{"formula": "As₂BFe₂Mn₂", "sg": "I4/m", "xc": "r2SCAN", "formation energy from the elements [eV/atom]": -0.22}
{"formula": "ClF₂Sc", "sg": "Cmcm", "xc": "HSE06+D3", "atomic volume [Å³/atom]": 17.0}
{"formula": "Br₃Nb₂Te", "sg": "P1̄", "xc": "r²SCAN+D4", "net magnetization [Bohr magnetons per atom]": 0.00}
{"formula": "HgTiO3", "sg": "P21/c", "xc": "r2SCAN", "compression modulus [GPa]": 44}
{"formula": "CuPrS₂", "sg": "P2₁/c", "xc": "r²SCAN+rVV10", "compression modulus [GPa]": 82}
{"formula": "O₃₁Se₁₆", "sg": "P1", "xc": "G0W0 with the Bethe-Salpeter equation (from r²SCAN)", "calculated optical gap E_opt from G_0W_0 plus the Bethe-Salpeter equation [eV]": 1.91, "calculated exciton binding energy included in the optical gap [eV]": 0.63}
{"formula": "NiPd₃Si₄(0 1 1) surface", "sg": "P2₁/m", "case": "no spin", "xc": "r2SCAN", "surface energy [J m-2]": 1.44}
{"formula": "Y11PdW12O48", "sg": "Pm", "xc": "r²SCAN+U", "formation energy from the elements [eV/atom]": -2.79}
{"formula": "Ca₂IrO₆Ta", "sg": "P2₁/c", "xc": "r2SCAN", "compression modulus [GPa]": 193}
{"formula": "Au₂BiY₅", "sg": "I4/mcm", "xc": "r²SCAN+rVV10", "compression modulus [GPa]": 68}
{"formula": "Mn2FeN3", "sg": "Cmcm", "xc": "r2SCAN", "net magnetization [Bohr magnetons per atom]": 0.00}
{"formula": "O₉Ta₂Te₂(1 0 0) surface", "sg": "Pbcn", "xc": "r2SCAN", "ionization energy [eV]": 5.98}